Relaxed structures from a DFT study of these cases:
- a Ge dangling bond (backed by three Ge) with added SH near the interface of Al2O3 on Ge(001)
- a Ge dangling bond (backed by three Ge) near the interface of Al2O3 on Ge(001)

They can include metastable forms and reference structures, such as a clean host or a free molecule. Learned potentials proposed many of the starting structures, and made any amorphous part.

A periodic cell (Al52Ge96H4O90S), relaxed in r2SCAN:
243
Lattice="11.3521 0 0 0 11.3521 0 0.9681 0.4424 29.8057" pbc="T T T"
O 8.529 8.76 0.09
Ge 5.032 10.57 0.446
Ge 2.102 1.954 0.503
Ge 4.424 4.237 0.47
Ge 7.484 1.442 0.677
Ge 7.482 7.449 0.843
Ge 10.617 5.01 0.929
Ge 1.12 6.616 0.873
Ge 9.883 9.726 0.87
Ge 3.373 0.331 1.907
Ge 0.315 3.018 1.874
Ge 5.993 2.959 1.929
Ge 3.122 5.767 1.945
Ge 5.865 8.818 1.999
Ge 0.245 8.532 2.111
Ge 8.784 0.09 2.181
Ge 8.832 5.916 2.268
Ge 1.759 10.172 3.246
Ge 4.48 7.289 3.346
Ge 10.284 1.586 3.387
Ge 1.754 4.343 3.438
Ge 7.314 4.426 3.436
Ge 4.639 1.631 3.51
Ge 7.339 10.052 3.555
Ge 10.198 7.33 3.704
Ge 0.362 0.181 4.796
Ge 8.805 2.996 4.805
Ge 5.916 5.89 4.819
Ge 3.085 8.714 4.773
Ge 5.981 0.172 4.925
Ge 3.152 2.988 4.901
Ge 0.323 5.783 4.878
Ge 8.762 8.731 5.028
Ge 1.737 1.562 6.297
Ge 7.418 1.592 6.297
Ge 10.223 4.394 6.262
Ge 4.542 4.459 6.277
Ge 7.345 7.238 6.322
Ge 1.704 7.275 6.253
Ge 4.522 10.083 6.252
Ge 10.257 10.168 6.293
Ge 3.142 0.133 7.699
Ge 8.839 0.2 7.727
Ge 0.282 2.987 7.684
Ge 5.972 3.023 7.679
Ge 8.809 5.814 7.684
Ge 3.124 5.865 7.687
Ge 0.275 8.677 7.68
Ge 5.933 8.685 7.696
Ge 4.561 1.574 9.106
Ge 10.241 1.603 9.144
Ge 1.7 4.425 9.1
Ge 7.407 4.405 9.104
Ge 10.207 7.248 9.117
Ge 4.532 7.27 9.109
Ge 1.703 10.082 9.088
Ge 7.383 10.1 9.103
Ge 6.004 0.187 10.545
Ge 11.672 0.162 10.502
Ge 3.089 2.959 10.512
Ge 8.8 2.995 10.546
Ge 5.986 5.85 10.467
Ge 11.643 5.838 10.545
Ge 3.094 8.668 10.503
Ge 8.78 8.668 10.534
Ge 4.56 4.414 11.817
Ge 4.507 10.101 11.872
Ge 10.226 10.134 11.883
Ge 1.685 1.541 12.004
Ge 7.434 1.583 12.017
Ge 10.247 4.372 11.956
Ge 7.345 7.233 11.956
Ge 1.695 7.293 11.973
Ge 3.171 5.795 13.249
Ge 5.929 3.06 13.304
Ge 8.82 5.8 13.325
Ge 5.862 8.687 13.3
Ge 11.618 8.784 13.349
Ge 3.137 11.449 13.391
Ge 8.945 11.529 13.414
Ge 11.548 2.881 13.453
Ge 1.801 4.324 14.631
Ge 7.351 10.101 14.599
Ge 4.651 1.505 14.719
Ge 4.468 7.222 14.749
Ge 10.19 7.321 14.68
Ge 7.447 4.336 14.769
Ge 1.639 10.166 14.912
Ge 10.123 1.637 15.146
Ge 11.759 5.888 15.82
Ge 6.447 0.503 15.976
Ge 6.255 6.066 15.976
Ge 8.553 8.584 16.02
Ge 3.106 2.799 16.09
Ge 2.767 8.367 16.147
Ge 7.93 2.483 16.36
Ge 0.563 0.443 16.557
O 7.466 7.24 16.662
O 1.488 7.063 16.818
H 11.031 5.197 16.986
O 1.765 1.914 17.073
O 6.368 3.137 17.363
O 9.097 9.507 17.372
H 5.942 11.543 17.374
O 3.57 9.132 17.462
O 3.579 3.552 17.633
O 5.771 5.849 17.706
O 8.698 2.326 18.043
O 11.706 10.996 18.073
O 6.468 9.147 18.178
Al 5.242 4.224 18.382
Al 6.593 7.344 18.533
Al 1.832 3.143 18.556
Al 0.984 6.749 18.58
Al 4.777 9.171 18.676
O 1.68 5.081 18.795
Al 7.04 2.406 18.963
O 11.402 3.05 18.968
Al 8.343 9.364 18.976
O 5.766 1.272 19.208
O 1.263 8.317 19.184
O 10.742 6.198 19.322
O 8.133 7.569 19.377
Al 11.69 9.771 19.369
Al 9.858 2.207 19.522
O 5.053 7.671 19.563
O 6.603 3.948 19.718
O 4.359 4.77 19.815
O 10.055 9.155 19.824
O 4.448 10.387 19.914
Al 11.186 4.567 20.024
O 7.692 10.642 20.034
O 2.487 2.999 20.206
Al 6.011 11.287 20.209
O 8.098 1.873 20.325
Al 2.701 4.914 20.32
Al 9.776 7.426 20.318
O 10.251 0.679 20.537
O 9.756 3.724 20.672
O 1.351 10.685 20.679
Al 5.615 4.415 21.123
O 2.947 6.563 21.07
Al 3.088 10.462 21.074
O 1.05 4.954 21.27
Al 4.518 7.484 21.252
Al 8.533 11.644 21.334
Al 11.608 0.422 21.634
Al 8.39 3.103 21.589
O 5.644 6.112 21.69
O 11.158 7.372 21.712
O 8.764 6.96 21.805
Al 2.72 2.373 21.851
Al 1.388 6.603 21.915
O 3.442 0.638 22.003
O 4.563 3.284 22.047
O 3.503 8.976 21.988
O 6.256 11.51 21.983
O 6.234 8.499 22.104
O 0.961 1.875 22.297
O 7.253 4.198 22.331
Al 7.062 6.965 22.279
O 8.785 1.647 22.552
O 8.492 10.315 22.667
Al 10.026 7.087 23.045
Al 4.899 0.586 23.053
Al 6.752 9.852 23.108
O 11.258 10.866 23.136
O 2.567 3.233 23.473
O 1.715 6.69 23.577
Al 3.844 9.048 23.744
Al 4.286 3.447 23.796
O 5.098 10.361 23.857
Al 0.889 2.67 24.019
O 7.386 6.426 23.95
Al 9.749 10.227 23.965
Al 7.102 4.568 24.09
O 10.379 5.759 24.204
O 9.981 8.43 24.18
O 4.819 1.817 24.301
Al 8.85 1.807 24.26
O 10.288 2.863 24.361
O 4.432 7.583 24.376
O 5.296 4.758 24.514
Al 1.038 10.886 24.536
O 7.365 2.738 24.567
O 2.575 9.987 24.627
Al 12.126 5.903 24.71
O 7.125 9.102 24.837
O 1.306 1.209 25.031
O 9.014 11.549 24.985
O 0.87 4.213 25.159
Al 9.932 4.356 25.332
Al 4.894 6.328 25.431
Al 7.637 7.452 25.375
O 11.21 10.05 25.567
O 8.158 4.689 25.658
Al 10.708 8.237 25.943
Al 5.158 1.456 26.042
O 12.01 6.955 26.128
O 6.557 11.712 26.168
Al 7.293 3.22 26.323
Al 6.405 9.955 26.276
O 3.718 0.54 26.431
O 9.033 7.618 26.426
Al 3.237 10.105 26.353
O 6.329 6.872 26.471
O 2.775 3.053 26.615
Al 2.124 1.404 26.726
O 3.772 5.852 26.714
Al 8.375 11.658 26.723
O 5.634 2.976 26.808
O 8.474 2.114 26.933
Al 0.916 3.789 26.938
O 10.442 3.924 26.956
O 2.748 8.464 26.953
O 4.869 9.57 26.976
O 1.697 10.94 27.22
Al 2.122 6.788 27.276
O 7.906 9.954 27.321
Al 11.264 10.563 27.421
O 11.96 2.119 27.503
Al 3.487 4.299 27.575
O 10.699 8.913 27.645
O 9.976 11.725 27.559
Al 10.139 2.231 27.74
O 1.797 5.026 27.851
Al 8.973 8.66 27.959
Al 6.357 6.824 28.281
Al 3.832 8.587 28.436
O 6.312 5.179 28.887
S 10.489 5.954 28.881
O 7.899 7.551 28.926
H 5.544 10.512 28.906
O 2.653 1.341 28.985
O 2.435 7.339 28.984
Al 2.135 11.034 28.99
H 9.534 5.027 29.081
O 5.143 7.693 29.083
O 3.992 3.763 29.346
O 11.767 10.804 29.298
O 9.598 2.622 29.403
O 3.279 9.899 29.464
O 7.309 0.767 29.678

A periodic cell (Al52Ge96H4O90S, charge +1, net moment 1 μB), relaxed in r2SCAN:
243
Lattice="11.3521 0 0 0 11.3521 0 0.9681 0.4424 29.8057" pbc="T T T"
O 8.535 8.756 0.1
Ge 5.033 10.565 0.439
Ge 2.107 1.951 0.502
Ge 4.428 4.232 0.466
Ge 7.491 1.439 0.674
Ge 7.485 7.446 0.843
Ge 10.619 5.005 0.923
Ge 1.122 6.613 0.87
Ge 9.888 9.724 0.869
Ge 3.376 0.324 1.906
Ge 0.321 3.016 1.875
Ge 5.998 2.956 1.933
Ge 3.126 5.764 1.945
Ge 5.867 8.815 1.996
Ge 0.254 8.53 2.112
Ge 8.789 0.086 2.187
Ge 8.833 5.911 2.265
Ge 1.767 10.167 3.242
Ge 4.485 7.285 3.34
Ge 10.292 1.583 3.383
Ge 1.761 4.34 3.434
Ge 7.321 4.421 3.434
Ge 4.643 1.625 3.505
Ge 7.341 10.048 3.55
Ge 10.202 7.325 3.696
Ge 0.368 0.175 4.796
Ge 8.813 2.992 4.807
Ge 5.92 5.887 4.819
Ge 3.09 8.71 4.773
Ge 5.986 0.169 4.928
Ge 3.158 2.985 4.902
Ge 0.329 5.778 4.878
Ge 8.767 8.726 5.027
Ge 1.71 7.27 6.246
Ge 4.526 10.077 6.248
Ge 1.742 1.559 6.292
Ge 7.426 1.588 6.292
Ge 10.229 4.391 6.261
Ge 4.55 4.455 6.273
Ge 7.35 7.234 6.318
Ge 10.263 10.163 6.287
Ge 3.146 0.131 7.7
Ge 8.844 0.194 7.729
Ge 0.29 2.984 7.687
Ge 5.98 3.02 7.68
Ge 8.814 5.811 7.686
Ge 3.129 5.862 7.688
Ge 0.283 8.674 7.68
Ge 5.937 8.681 7.699
Ge 4.57 1.569 9.1
Ge 10.247 1.6 9.14
Ge 1.71 4.421 9.097
Ge 7.414 4.402 9.102
Ge 10.215 7.246 9.111
Ge 4.538 7.265 9.107
Ge 1.711 10.078 9.084
Ge 7.388 10.095 9.1
Ge 6.005 0.179 10.548
Ge 11.679 0.16 10.505
Ge 3.104 2.959 10.514
Ge 5.992 5.844 10.473
Ge 11.65 5.835 10.544
Ge 3.1 8.664 10.51
Ge 8.787 8.667 10.537
Ge 8.807 2.991 10.55
Ge 4.572 4.41 11.823
Ge 10.258 4.368 11.95
Ge 4.513 10.095 11.875
Ge 10.238 10.128 11.881
Ge 1.703 1.534 11.995
Ge 7.437 1.574 12.011
Ge 7.352 7.232 11.953
Ge 1.703 7.284 11.97
Ge 5.939 3.048 13.318
Ge 3.178 5.788 13.26
Ge 8.835 5.802 13.327
Ge 5.869 8.682 13.312
Ge 11.566 2.881 13.449
Ge 11.622 8.775 13.354
Ge 3.142 11.446 13.402
Ge 8.949 11.523 13.417
Ge 1.81 4.319 14.639
Ge 7.362 10.094 14.605
Ge 4.657 1.495 14.732
Ge 10.201 7.316 14.69
Ge 7.465 4.336 14.759
Ge 4.474 7.218 14.751
Ge 1.64 10.156 14.906
Ge 10.139 1.638 15.117
Ge 11.765 5.879 15.832
Ge 6.442 0.474 15.993
Ge 6.27 6.063 15.99
Ge 8.563 8.58 16.033
Ge 3.113 2.796 16.102
Ge 2.763 8.356 16.167
Ge 7.883 2.482 16.395
Ge 0.574 0.45 16.578
O 7.478 7.235 16.662
O 1.494 7.054 16.826
H 11.037 5.186 16.996
O 1.767 1.912 17.082
O 6.368 3.133 17.364
O 9.099 9.511 17.379
H 5.939 11.54 17.399
O 3.571 9.134 17.466
O 3.587 3.549 17.64
O 5.781 5.846 17.713
O 8.694 2.314 18.047
O 11.707 10.998 18.081
O 6.466 9.139 18.178
Al 5.237 4.226 18.397
Al 1.829 3.146 18.572
Al 0.987 6.745 18.596
Al 6.591 7.343 18.556
Al 4.777 9.168 18.686
O 1.686 5.077 18.799
Al 7.039 2.397 18.985
O 11.398 3.049 18.974
Al 8.349 9.36 18.987
O 5.77 1.256 19.198
O 1.266 8.32 19.178
O 10.744 6.194 19.329
O 8.136 7.567 19.383
Al 11.691 9.769 19.384
Al 9.859 2.202 19.536
O 5.051 7.668 19.572
O 6.592 3.941 19.716
O 4.357 4.773 19.825
O 10.057 9.152 19.83
O 4.447 10.384 19.92
Al 11.183 4.564 20.038
O 7.692 10.638 20.039
O 2.489 2.998 20.214
Al 6.01 11.28 20.217
O 8.098 1.872 20.338
Al 2.701 4.913 20.334
Al 9.779 7.423 20.329
O 10.25 0.673 20.542
O 9.756 3.718 20.682
O 1.351 10.682 20.686
Al 5.616 4.412 21.135
O 2.945 6.564 21.076
Al 3.088 10.461 21.083
O 1.05 4.954 21.277
Al 4.519 7.482 21.265
Al 8.529 11.636 21.347
Al 11.605 0.42 21.643
Al 8.398 3.096 21.61
O 5.647 6.11 21.695
O 11.159 7.37 21.717
O 8.765 6.956 21.812
Al 2.72 2.369 21.859
Al 1.389 6.602 21.926
O 3.444 0.635 22.009
O 3.504 8.974 21.994
O 6.259 11.513 21.986
O 4.562 3.28 22.052
O 6.234 8.496 22.108
O 0.96 1.873 22.301
O 7.251 4.191 22.335
Al 7.064 6.963 22.287
O 8.79 1.637 22.563
O 8.49 10.309 22.675
Al 4.902 0.585 23.059
Al 10.027 7.083 23.053
Al 6.752 9.845 23.119
O 11.256 10.861 23.141
O 2.566 3.23 23.478
O 1.717 6.689 23.586
Al 3.845 9.045 23.749
Al 4.285 3.444 23.803
O 5.101 10.359 23.862
Al 0.888 2.667 24.024
O 7.388 6.422 23.956
Al 9.749 10.222 23.974
Al 7.103 4.564 24.097
O 10.381 5.755 24.21
O 9.982 8.426 24.188
O 4.82 1.816 24.307
Al 8.852 1.802 24.271
O 10.288 2.86 24.368
O 4.438 7.581 24.376
O 5.298 4.755 24.517
Al 1.039 10.88 24.538
O 7.367 2.735 24.575
O 2.577 9.982 24.632
Al 12.128 5.898 24.717
O 7.127 9.099 24.845
O 1.306 1.203 25.032
O 9.014 11.544 24.995
O 0.871 4.209 25.165
Al 9.934 4.353 25.339
Al 4.899 6.325 25.431
Al 7.641 7.448 25.38
O 11.212 10.045 25.572
O 8.159 4.686 25.665
Al 10.714 8.232 25.949
Al 5.157 1.454 26.048
O 12.014 6.949 26.137
O 6.557 11.711 26.178
Al 7.293 3.219 26.331
Al 6.406 9.953 26.282
O 3.719 0.534 26.436
O 9.037 7.613 26.431
Al 3.24 10.1 26.356
O 6.331 6.871 26.476
O 2.779 3.045 26.612
Al 2.125 1.397 26.722
O 3.779 5.847 26.716
Al 8.375 11.656 26.731
O 5.63 2.977 26.816
O 8.472 2.112 26.947
Al 0.922 3.784 26.942
O 10.447 3.919 26.963
O 2.755 8.458 26.958
O 4.872 9.568 26.988
O 1.699 10.934 27.224
Al 2.132 6.78 27.277
O 7.905 9.952 27.329
Al 11.265 10.561 27.421
O 11.965 2.113 27.507
Al 3.501 4.288 27.567
O 9.977 11.723 27.567
Al 10.144 2.227 27.742
O 10.701 8.91 27.652
O 1.809 5.017 27.857
Al 8.974 8.657 27.957
Al 6.36 6.822 28.283
Al 3.842 8.586 28.439
O 6.32 5.176 28.89
S 10.496 5.946 28.877
O 7.905 7.547 28.93
H 5.544 10.512 28.898
O 2.658 1.335 28.991
O 2.444 7.333 28.987
Al 2.14 11.028 28.991
H 9.536 5.024 29.08
O 5.15 7.69 29.094
O 4.002 3.754 29.35
O 11.771 10.804 29.303
O 9.608 2.62 29.41
O 3.282 9.894 29.474
O 7.313 0.763 29.684

A periodic cell (Al52Ge96H4O90S), relaxed in r2SCAN:
243
Lattice="11.3521 0 0 0 11.3521 0 0.9681 0.4424 29.8057" pbc="T T T"
O 8.522 8.774 0.093
Ge 2.083 1.957 0.516
Ge 4.419 4.239 0.474
Ge 5.025 10.574 0.459
Ge 7.496 1.425 0.682
Ge 10.612 5.011 0.904
Ge 1.119 6.613 0.866
Ge 7.465 7.476 0.857
Ge 9.882 9.733 0.873
Ge 3.368 0.341 1.915
Ge 0.291 3.019 1.882
Ge 6.005 2.96 1.917
Ge 3.12 5.768 1.949
Ge 5.853 8.83 2.023
Ge 0.247 8.531 2.104
Ge 8.78 0.081 2.203
Ge 8.831 5.931 2.268
Ge 1.759 10.169 3.249
Ge 10.282 1.579 3.4
Ge 1.748 4.341 3.436
Ge 7.32 4.429 3.43
Ge 4.478 7.283 3.357
Ge 4.648 1.638 3.509
Ge 7.34 10.047 3.576
Ge 10.204 7.332 3.703
Ge 0.363 0.175 4.804
Ge 8.803 2.996 4.81
Ge 5.92 5.883 4.823
Ge 3.083 8.712 4.779
Ge 5.98 0.174 4.933
Ge 3.151 2.988 4.899
Ge 0.323 5.782 4.88
Ge 8.765 8.72 5.038
Ge 1.74 1.56 6.3
Ge 7.418 1.593 6.303
Ge 10.223 4.392 6.266
Ge 4.541 4.456 6.279
Ge 7.346 7.229 6.33
Ge 1.703 7.273 6.258
Ge 4.521 10.081 6.257
Ge 10.258 10.162 6.299
Ge 3.142 0.131 7.705
Ge 8.839 0.197 7.73
Ge 0.284 2.985 7.686
Ge 5.97 3.022 7.684
Ge 8.81 5.808 7.692
Ge 3.125 5.863 7.69
Ge 0.276 8.674 7.687
Ge 5.934 8.682 7.699
Ge 4.562 1.571 9.111
Ge 10.243 1.601 9.147
Ge 1.701 4.423 9.104
Ge 7.407 4.401 9.111
Ge 10.208 7.244 9.123
Ge 4.534 7.268 9.112
Ge 1.704 10.079 9.094
Ge 7.385 10.098 9.107
Ge 6.005 0.184 10.55
Ge 11.673 0.16 10.507
Ge 3.09 2.956 10.516
Ge 8.802 2.99 10.55
Ge 5.987 5.847 10.471
Ge 3.096 8.665 10.507
Ge 8.78 8.665 10.539
Ge 11.645 5.834 10.55
Ge 4.561 4.411 11.821
Ge 4.509 10.098 11.877
Ge 10.227 10.131 11.887
Ge 1.686 1.538 12.009
Ge 7.436 1.579 12.021
Ge 10.248 4.368 11.96
Ge 7.346 7.231 11.961
Ge 1.697 7.289 11.977
Ge 5.931 3.056 13.307
Ge 3.172 5.791 13.254
Ge 8.822 5.796 13.329
Ge 5.864 8.684 13.305
Ge 11.62 8.781 13.352
Ge 3.139 11.446 13.395
Ge 8.947 11.525 13.419
Ge 11.549 2.877 13.458
Ge 1.802 4.321 14.635
Ge 7.352 10.098 14.604
Ge 4.653 1.502 14.723
Ge 10.192 7.318 14.683
Ge 7.449 4.332 14.773
Ge 4.47 7.218 14.753
Ge 1.641 10.163 14.916
Ge 10.125 1.633 15.15
Ge 11.76 5.885 15.823
Ge 6.45 0.501 15.979
Ge 6.257 6.063 15.979
Ge 8.555 8.58 16.024
Ge 3.107 2.797 16.093
Ge 2.769 8.362 16.152
Ge 7.934 2.479 16.363
Ge 0.566 0.44 16.561
O 7.471 7.234 16.666
O 1.488 7.06 16.822
H 11.032 5.194 16.99
O 1.767 1.91 17.078
O 6.37 3.134 17.368
O 9.101 9.502 17.375
H 5.944 11.534 17.375
O 3.57 9.126 17.469
O 3.581 3.551 17.636
O 5.773 5.846 17.709
O 8.702 2.324 18.046
O 11.711 10.99 18.076
O 6.472 9.141 18.18
Al 5.245 4.221 18.385
Al 6.598 7.339 18.537
Al 1.836 3.141 18.56
Al 0.985 6.745 18.584
Al 4.781 9.165 18.68
O 1.683 5.079 18.803
Al 7.043 2.404 18.967
O 11.406 3.047 18.974
Al 8.347 9.359 18.979
O 5.767 1.272 19.216
O 1.267 8.31 19.192
O 10.744 6.194 19.327
O 8.136 7.565 19.382
Al 11.694 9.765 19.372
Al 9.862 2.205 19.525
O 5.058 7.667 19.569
O 6.61 3.947 19.721
O 4.363 4.767 19.82
O 10.059 9.151 19.828
O 4.453 10.382 19.916
Al 11.191 4.564 20.03
O 7.695 10.639 20.034
O 2.493 2.998 20.209
Al 6.014 11.284 20.211
O 8.103 1.87 20.328
Al 2.705 4.912 20.328
Al 9.778 7.422 20.323
O 10.255 0.675 20.54
O 9.761 3.72 20.677
O 1.356 10.679 20.682
Al 5.622 4.411 21.125
O 2.954 6.558 21.084
Al 3.093 10.456 21.076
O 1.054 4.954 21.279
Al 4.526 7.48 21.259
Al 8.535 11.64 21.336
Al 11.612 0.416 21.634
Al 8.393 3.1 21.592
O 5.649 6.106 21.697
O 11.159 7.37 21.716
Al 2.731 2.364 21.848
O 8.767 6.955 21.811
Al 1.391 6.605 21.921
O 3.45 0.63 22.004
O 4.576 3.273 22.046
O 3.509 8.971 21.992
O 6.263 11.503 21.986
O 6.237 8.491 22.111
O 0.969 1.869 22.294
O 7.259 4.194 22.339
Al 7.066 6.957 22.287
O 8.787 1.642 22.554
O 8.497 10.308 22.667
Al 10.029 7.083 23.05
Al 4.906 0.579 23.055
Al 6.758 9.845 23.113
O 11.263 10.861 23.137
O 2.58 3.223 23.468
O 1.704 6.708 23.587
Al 3.85 9.041 23.747
Al 4.298 3.44 23.794
O 5.105 10.355 23.861
Al 0.9 2.663 24.01
O 7.389 6.421 23.959
Al 9.754 10.223 23.965
Al 7.106 4.563 24.099
O 10.381 5.753 24.209
O 9.979 8.425 24.188
O 4.83 1.812 24.302
Al 8.856 1.803 24.26
O 10.295 2.858 24.362
O 4.43 7.574 24.382
O 5.299 4.752 24.52
Al 1.046 10.882 24.536
O 7.375 2.736 24.578
O 2.584 9.986 24.629
Al 12.127 5.897 24.712
O 7.131 9.095 24.843
O 1.32 1.205 25.028
O 9.021 11.546 24.983
O 0.894 4.206 25.14
Al 9.931 4.347 25.331
Al 4.894 6.32 25.438
Al 7.64 7.444 25.387
O 11.222 10.04 25.568
O 8.164 4.688 25.665
Al 10.703 8.238 25.948
Al 5.174 1.453 26.043
O 11.996 6.936 26.148
O 6.57 11.71 26.166
Al 7.305 3.22 26.337
Al 6.414 9.954 26.281
O 3.729 0.542 26.431
O 9.035 7.608 26.442
Al 3.247 10.107 26.354
O 6.325 6.868 26.478
O 2.775 3.057 26.631
Al 2.136 1.394 26.728
O 3.759 5.847 26.719
Al 8.387 11.657 26.723
O 5.646 2.968 26.813
O 8.489 2.116 26.945
Al 0.94 3.76 26.909
O 10.473 3.929 26.948
O 2.753 8.465 26.949
O 4.875 9.571 26.978
O 1.708 10.936 27.222
Al 2.134 6.796 27.273
O 7.915 9.956 27.32
Al 11.274 10.556 27.422
O 11.969 2.104 27.492
O 9.99 11.718 27.543
Al 3.473 4.306 27.599
O 10.702 8.908 27.649
Al 10.155 2.224 27.749
O 1.76 5.031 27.847
H 11.081 5.84 27.996
Al 8.975 8.665 27.974
Al 6.353 6.828 28.29
Al 3.833 8.589 28.44
O 6.28 5.179 28.875
O 7.872 7.588 28.941
H 5.542 10.501 28.923
O 2.655 1.341 28.991
S 10.235 5.849 29.029
O 2.448 7.331 28.979
Al 2.135 11.035 28.996
O 5.138 7.696 29.091
O 11.767 10.805 29.298
O 9.66 2.531 29.428
O 3.969 3.772 29.359
O 3.275 9.896 29.468
O 7.307 0.759 29.687
